DFT results

rev-vdW-DF2 gives the reaction SiH3CH3* → SiH2CH3* + H* on Si-terminated C54-TiSi2(111) precovered with 10.3 Cl per nm² (1.36 nm² cell) (remark: this method missed its lab check on clean surfaces' barriers; the layer has a lower arrangement that the search missed; the barrier may be too high, as the path starts above the reactants' lowest state; the surface itself rearranges; counts from the reactant's rearranged layer; the top may be too high, as its layer is in a higher form than the reactant's; may include a further rebuilding of the surface) an ETS relative to the gas-phase reactant of 1.24 eV.
TASK predicts that interstitial H near the interface of GeO2 on Ge(110) (5.6 Å into the amorphous GeO2 from interface 2, bonded to 1 O at charge +1, bonded to 1 O at charge -1) (remark: one site in one model; its rebonding leaves an atom further out short of a bond; the H stays a proton, with its electrons on the stack's own atoms; the same calculation in HSE06 missed its lab check) has a trap energy ET − EV for the +1/-1 transition, referenced to the Ge valence band of 0.50 eV.
HSE06-D3(BJ)//r2SCAN+rVV10 gives the etch step (*N)(*O)2SiF + HF(g) + NH3(g) → (*N)(*O)SiF2 + *OH + NH3(g) (HF breaking the Si-O back bond, with NH3 as the proton's relay) on NH2/OH/NH-terminated a-Si2N2O (1.7, 3.4 and 3.4 groups/nm², respectively) (reacting Si with initial Si–F 1.59 Å, Si–O 1.62 and 1.62 Å and Si–N 1.70 Å, 1.62 Å bond cleaved, 1.18 nm² supercell) (remark: one patch of a glass that a learned potential made; one site of one small amorphous model; the surface is metastable, as it has a lower form) a calculated band gap of the thin slab before the reaction step, including surface states of 5.28 eV, a slab HOMO energy vs. vacuum before the reaction step of -6.67 eV and a vacuum-aligned LUMO level of the starting slab of -1.39 eV.
LC-ωPBE-D3(BJ)/SMD//B3LYP-D4 gives the aqueous cleavage of the Si-O bond of Si(OH)2F-OH by F⁻ with NH4⁺ (associative route in 1 M pre-associated etchant with 3 extra explicit solvent waters) (remark: this method missed its lab check; in ωB97M-V/SMD it lies below a neighboring minimum, so is no barrier from that side) a relative Gibbs energy of TS2 (2 H transfers, 25 °C, separated reactants = 0) of 40.2 kJ/mol.
RPBE on rescaled PBEsol geometries predicts that adsorbed Si* on the (0001) facet of Ru (space group No. 194) (unreconstructed, B-type step (close-packed, triangular microfacet) on the vicinal (01-19) surface, mean terrace width 10.5 Å, alternating A and B steps, one Si per 8.1 Å of step edge) (remark: the same calculation in r2SCAN+rVV10 missed its lab check) has an energy gain on moving from the preferred terrace site to the preferred step site (positive if more stable at the step) of 0.68 eV, a shift in step-edge energy per unit length for terrace-to-step transfer of silicon of -83 meV/Å, a dilute-limit Boltzmann estimate of log10(best step site occupancy/best terrace site occupancy) at 25 °C of 11.4, a dilute-limit Boltzmann estimate of log10(best step site occupancy/best terrace site occupancy) at 200 °C of 7.2 and a dilute-limit Boltzmann estimate of log10(best step site occupancy/best terrace site occupancy) at 400 °C of 5.1.
r2SCAN predicts that an O atom (bonded to 2 In and 2 Zn; 2.92 Å from the defect) at an O vacancy (charge 0; the missing O was bonded to 3 In and 1 Zn; nearest metals Zn at 1.6 Å, In at 2.0 Å, In at 2.0 Å, In at 2.9 Å and In at 3.1 Å) in non-crystalline In-Zn oxide of metal composition In:Zn = 1:1 (remark: such values missed their lab check; a learned potential made the glass) has an oxygen-17 quadrupolar coupling C_Q of 5.38 MHz and an EFG asymmetry parameter η of 0.50.
r2SCAN on HSE06 geometries gives Au_{Sn} in rutile O2Sn (charge -1, spin 1, about D2h symmetry, nucleus: Sn with 6 O at 2.02 to 2.08 Å, 3.2 Å from the atom with the most spin, mean of 2 alike) (remark: the ground state is unsure; the isotropic part lacks core polarization) a ¹¹⁹Sn isotropic hyperfine parameter of 84.0 MHz and an anisotropic ¹¹⁹Sn hyperfine coupling constant b (A∥ = a + 2b) of -4.14 MHz.
DD-PBE0 on HSE06 geometries predicts that the (Ga_{Al} + Cu_{i}) complex in corundum (Al2O3) (charge 0, spin 1/2, about C3 symmetry, nucleus: Cu with 1 Ga at 2.10 Å, 6 O at 2.12 to 2.17 Å and 1 Al at 2.28 Å, part of the defect, 2.1 Å from the atom with the most spin) (remark: this charge is never the stable one) has a spin density integrated over the atom's Voronoi cell of 0.166 electrons.
rev-vdW-DF2 gives Ru(chd) adsorbed on Al/Ru-terminated RuAl(110) (chd: 1,3-cyclohexadiene) (remark: this method missed its lab check) a reaction energy of formation from solid ruthenium, gaseous CH4 and gaseous H2 of 5.71 eV.
r2SCAN-D4//ωB97X-D3(BJ) predicts that the gas-phase oxidative addition of HCl to Pt(CH2CHCH2)2 to form PtH(CH2CHCH2)2Cl (remark: the same calculation in ωB97M-V missed its lab check on transition metals' reaction enthalpies; a species has a lower, rearranged form) has an enthalpy of reaction at 298 K of -1.9 kJ/mol.
LAK on r2SCAN geometries gives an O atom (bonded to 2 In and 2 Zn; 3.10 Å from the defect) at an O vacancy holding two H (charge 0; as two H on metals; the missing O was bonded to 2 In and 1 Zn; nearest metals Zn at 2.0 Å, In at 2.2 Å, In at 2.5 Å, Zn at 2.7 Å and In at 3.5 Å) in non-crystalline In-Zn oxide of metal composition In:Zn = 5:1 (remark: such values missed their lab check; a learned potential made the glass; includes a lasting rearrangement of the glass) an oxygen-17 quadrupolar coupling C_Q of -3.50 MHz.
HSE06 predicts that the (As_{N} + Be_{Ga}) complex in hexagonal GaN (charge 0, spin 1/2, about Cs symmetry, nucleus: Ga with 4 N at 1.94 to 1.95 Å, 4.77 Å from the atom with the most spin, mean of 2 alike) has a spin density integrated over the atom's Voronoi cell of 0.008 electrons, an atomic s spin population ρs (PAW sphere) of 0.002 electrons, a spin-up minus spin-down p occupation in the atom's PAW sphere of 0.006 electrons and a d-orbital spin population in the atom's PAW sphere of 0.003 electrons.